First-principles data

Task: estimate the B3LYP-D4/C-PCM result for the seventh transition state in the aqueous cleavage of the Si-N bond of SiH(NH2)2-NHSiH3 (a cluster model of hydrogen-rich nitride or polysilazane) by water (helped by H3PO4) (3 further explicit waters, etchant at 1 mol/L, associative path; at this point: H transfer).
Answer: Si–N distance to the leaving group 1.985 Å and imaginary-mode frequency ν_i (magnitude) 990 cm-1

Q: What does PBEsol ΔSCF on r2SCAN+rVV10 geometries give for a surface Ru atom (bonded to 9 Ru, and to Cl and Mo of the adsorbate; 0.1 Å above the adsorbate-free surface's top heavy atom; one of 2 alike) beside the adsorbed product of the step MoCl3* → MoCl2* + Cl* (earlier: MoCl5 dissociates at its bond to Cl, then the fragment gives Cl to the face) on bare Ru(0001) surface (areal coverage of 0.99 per square nanometer) (remark: its lab check passed, but had no case like this; the product may have lower forms)?
A: The Ru 3d5/2 BE (vs. E_F, one-point calibration to experiment) is 279.72 eV and the XPS chemical shift of Ru 3d5/2 from the substrate component is -0.27 eV.

Q: What does transition-state theory on r2SCAN-D4//PBE0-D3(BJ) give for the gas-phase reaction Ga(NEtMe)3 + H2O → Ga(NEtMe)2(OH) + HNEtMe (remark: not checked against measurements; the saddle lies below the separated products; the reactants first form a complex; the barrier from the reactants' complex may be much higher)?
A: The log10 of the reaction frequency per molecule (s⁻¹) in 100 Pa of co-reactant at 200 °C is 5.7, the log10 of the reaction frequency per molecule (s⁻¹) in 100 Pa of co-reactant at 300 °C is 5.0 and the log10 of the reaction frequency per molecule (s⁻¹) in 100 Pa of co-reactant at 400 °C is 4.5.

Q: What does LAK on r2SCAN geometries give for an O atom (bonded to 1 In and 3 Zn at 1.95 to 2.21 Å) in In-Zn-O in the amorphous phase (In:Zn at. ratio 1:2) (sample 2, generated by quenching, no defect introduced) (remark: such values missed their lab check; a learned potential made the glass)?
A: The C_Q(¹⁷O) is -2.67 MHz.

Q: What does HSE06 on r2SCAN geometries give for an O atom (bonded to 1 In and 2 Ga; 2.84 Å from the defect) at interstitial H (charge -1; as H on metal; nearest metals In at 1.8 Å, Ga at 2.3 Å, Ga at 2.9 Å, In at 3.0 Å and Ga at 3.2 Å) in In-Ga-O in the amorphous phase (In:Ga at. ratio 1:1) (remark: such values missed their lab check; a learned potential made the glass; usually not the lowest form at this charge)?
A: The C_Q(¹⁷O) is 5.38 MHz.

Task: estimate the r²SCAN result for an H atom (of a hydroxyl; nearest O at 0.970 and 2.29 Å; its O has Zn at 2.00 Å (which has 4 O), Zn at 2.06 Å (4 O), Zn at 2.08 Å (4 O)) at interstitial H (charge -1; as a hydroxyl; nearest metals Zn at 2.4 Å, Ga at 2.5 Å, Zn at 2.5 Å, Zn at 2.5 Å and Ga at 3.0 Å) in Ga-Zn-O in the amorphous phase (Ga:Zn at. ratio 1:2) (remark: such values missed their lab check, which had only other elements; a learned potential made the glass; metals trap two of the electrons, and in HSE06 such forms are almost never as stable as charge +1).
Answer: ²H C_Q 0.287 MHz and electric-field-gradient (EFG) asymmetry η 0.04

Task: estimate the B2GP-PLYP-D3(BJ)//ωB97X-D3(BJ) result for the gas-phase dissociation SnH2(py) → SnH(py) + H (py: pyridine) (remark: not checked against measurements).
Answer: BDE at 0 K 2.62 eV

Q: What does ωB97M-V/C-PCM//B3LYP-D4 give for the aqueous cleavage of the Ga-O bond of [Ga(OH)3-OSi(OH)3]⁻ (a cluster model of a silicate of Ga) by OH⁻ (3 further explicit waters, etchant at 1 mol/L, hydrolysis) (remark: this method missed its lab check; continuum solvation is poor at so high a charge; includes the metal's uptake of water; the metal may hold too few waters; forms with a further bridge, which can be much lower, were left out)?
A: The Gibbs free energy of the reactant complex relative to the separated reactants at 25 °C is -7.1 kJ mol⁻¹, the Gibbs free energy of activation for Ga–O bond cleavage at 25 °C relative to the separated reactants is 29.1 kJ mol⁻¹ and the free energy of the product complex with respect to the isolated reactants at 25 °C is 10.5 kJ mol⁻¹.

Task: estimate the r2SCAN+rVV10 result for the reaction Mg-O + H2O → Mg-OH + H-O of one molecule with one Mg-O bond in amorphous-phase MgSiO3 (attack at the Mg of one MgO5 unit, on a typical 1.99 Å bond whose leaving O is linked to 1 Si and 2 Mg at 121° and 145° to it) (remark: this method missed its lab check on reaction energies; a learned potential made the glass; other bonds change too; the search is unsure in glasses with a metal; the attacked bond doesn't fully break; the product is barely a minimum).
Answer: net reaction energy E_rxn (reference: molecule in vacuum and empty glass matrix, negative values favorable) 0.42 eV

Q: What does HSE give for a-InGaZnO (In:Ga:Zn = 1:2:1) with one O atom replaced by Cl (E_F = E_CBM, μ referenced to ½Cl2 and ½O2) (remark: a learned potential made the glass; not checked against measurements)?
A: The site-to-site variation (standard deviation) of ΔH_f for the defect with charge +1 is 0.54 eV.

Q: What does RPBE give for a regular Si-O bond near the interface of SiO2 on Si0.75Ge0.25(001) strained to Si (0.8 Å into the amorphous SiO2 from interface 1, total charge 0, reaction: Si-O + H2 → Si-H + H-O) (remark: one path at one site in one model; not checked against measurements)?
A: The relative energy of the initial state (zero: separated neutral site and H2 gas molecule) is 0.15 eV, the transition-state energy relative to the isolated neutral site and gas-phase H2 is 3.18 eV and the energy of the reaction-path end point relative to the neutral site and H2 at infinite separation is 2.55 eV.

Q: What does ωB97M-V//ωB97X-D3(BJ) give for gaseous PtOCl (name: chlorooxoplatinum) (remark: a ground state's spin is unsure; spin-contaminated)?
A: The change in cation energy upon geometry optimization from the neutral structure is -0.14 eV and the energy change on structural relaxation of the anion after vertical electron attachment is -0.56 eV.

Q: What does transition-state theory on optB88-vdW//r2SCAN+rVV10 give for the reaction TaCl5 → TaCl4* + Cl* at a full inhibitor layer of (dimethylamino)trimethylsilane (bound by SiMe3(NMe2) → SiC5H14N* + ½ H2; 2.0 per nm²) on pristine W(110) (1.48 nm² slab cell, gas phase at 10 Pa) (remark: not checked against measurements; from a constrained structure, not a true saddle; the inhibitors move aside, over an unknown barrier; the top may be a constrained point on the way into the layer; with estimated vibrations)?
A: The Arrhenius activation energy E_a with the adsorbed state as initial state, T = 400 °C is 0.32 eV, the log10(k/s⁻¹) from the adsorbed state at 400 °C is 11.2, the log10 of the back-reaction rate constant in s⁻¹ at 400 °C is -5.1 and the log10 of the reaction probability per impingement at T = 400 °C is -1.5.

Q: What does RPBE give for a 4-atom Pt cluster on Ag(111) (unreacted with the surface) (remark: the same calculation in r2SCAN+rVV10 missed its lab check; rests on an intact structure that is metastable against reacting with the surface)?
A: The energy of the heaped or upright form less the flat-lying form is 0.73 eV.

Q: What does r2SCAN+rVV10 give for an isolated AlN(0001) slab of 5 cation planes built from the P6_3mc wurtzite phase (bare, faces named by its polarization as cut) (remark: not checked against measurements; the film left that phase as it relaxed, and what it became depends on the search)?
A: The surface excess stress per side of the slab, parallel to the 3.10 Å cell axis (negative if compressive) is -16.25 N/m, the surface excess stress per side of the slab, at right angles to the 3.10 Å cell axis (negative if compressive) is -16.25 N/m and the absolute excess shear stress per surface along the 3.10 Å lattice vector is 0.00 N/m.

Task: estimate the rev-vdW-DF2 result for Ti(NMe2)4 adsorbed on bare Co(0001) (molecular adsorbate, areal density 0.68 nm⁻²) (remark: the same calculation in r2SCAN+rVV10 missed its lab check).
Answer: adsorbate binding energy E_b (more negative = stronger binding) -1.95 eV

Task: estimate the unimolecular rate theory on ωB97M(2)//PBE0-D3(BJ) result for gaseous Sc(Me-amd)3 (10 Pa in 100 Pa of N2, Me-amd: N,N'-dimethylacetamidinate) (remark: the same calculation in ωB97M-V missed its lab check on main-group rates).
Answer: decadic logarithm of the maximum total rate coefficient for single-step unimolecular decomposition in s⁻¹ at 100 °C -21.1, decadic logarithm of the maximum total rate coefficient for single-step unimolecular decomposition in s⁻¹ at 200 °C -12.8, decadic logarithm of the maximum total rate coefficient for single-step unimolecular decomposition in s⁻¹ at 300 °C -7.3, decadic logarithm of the maximum total rate coefficient for single-step unimolecular decomposition in s⁻¹ at 400 °C -3.5 and temperature giving an upper bound of 0.01 s⁻¹ on the total first-order rate constant for one-step unimolecular decomposition 455 °C

Q: What does HISS give for an O monovacancy in HfO2 [Pca21, #29] (at the O site with 4 Hf neighbors (average distance 2.18 Å), spin moment 0 μB in the 0 charge state and 1 μB in the -1 charge state) (remark: such values missed their lab check)?
A: The emission bandwidth at 0 K for hole capture by a center of charge -1 is 0.49 eV.

Q: What does rev-vdW-DF2 give for CH3CH(CH2)OH* → CH2CH(CH2)OH* + H* on Ir(111) (remark: this method missed its lab check)?
A: The barrier height from the adsorbed reactant to the transition state is 0.57 eV.

Task: estimate the ωB97X-D3(BJ) result for the gas-phase ligand exchange MoH2Cp2 + Al(CH3)3 → MoH(CH3)Cp2 + AlH(CH3)2.
Answer: d(Mo-H) for the reacting bond of reactant 1 1.67 Å, Mayer bond index for the Mo-H bond that reacts in the first reactant 0.84, Hirshfeld charge q_Mo in reactant 1 0.35 e, second reactant's reacting Al–C bond length 1.96 Å, Al–C Mayer bond order in the second reactant (reacting bond) 1.05 and charge on the aluminum centre in the second reactant by Hirshfeld partitioning 0.59 e

Task: estimate the RPA@PBEsol//r2SCAN+rVV10 result for AlCl3 on freestanding 1L-WSe2 (molecular adsorbate, areal density 0.66 nm⁻²) (remark: not checked against measurements; counts from the monomer, though the vapour can be largely dimers).
Answer: adsorbate binding energy E_b (more negative = stronger binding) -0.61 eV

Q: What does GGA-PBEsol give for polar orthorhombic (Pca21) Hf0.5Zr0.5O2 with Gd on 6.25% of the cation sites and compensating vacancies on 1.56% of the O sites (clamped to the polar phase's (111) plane at +1% biaxial strain, in its own lowest orientation, one quasi-random Hf15Zr15Gd2O63 cell) (remark: not checked against measurements)?
A: The shortest pseudocubic lattice parameter is 5.075 Å, the intermediate-length cell edge in the pseudocubic setting is 5.108 Å and the length of the longest pseudocubic cell edge is 5.276 Å.

Q: What does binary-encounter-Bethe (BEB) theory on Hartree-Fock orbitals with an ωB97M-V threshold give for gaseous WOCl4(OH2) (name: aquatetrachlorooxotungsten) (remark: not checked against measurements; Hartree-Fock's electronic state may differ from DFT's)?
A: The total electron impact ionisation cross-section at 12 eV is 0.126 Å², the total electron impact ionisation cross-section at 15 eV is 1.57 Å², the total electron impact ionisation cross-section at 20 eV is 5.69 Å², the total electron impact ionisation cross-section at 30 eV is 11.8 Å², the total electron impact ionisation cross-section at 50 eV is 17.2 Å² and the total electron impact ionisation cross-section at 70 eV is 18.5 Å².

Q: What does r2SCAN with HSE06 band edges give for an interstitial H atom in MgO (remark: the host's gap may be too narrow)?
A: The (+/−) thermodynamic transition level above the valence band edge is 4.82 eV and the (+/−) thermodynamic transition level below the conduction band edge is 1.71 eV.